r2SCAN ΔSCF run on amorphous InGaZnO₄, O atom (neighbours Ga at 1.82 Å (which has 4 O), In at 2.10 Å (4 O), In at 2.11 Å (6 O)), undefected host, quenched structure no. 7 (remark: not checked against measurements; a learned potential made the glass) finished: core-level O 1s binding-energy shift (relative to its element's mean in the defect-free film) = -0.29 eV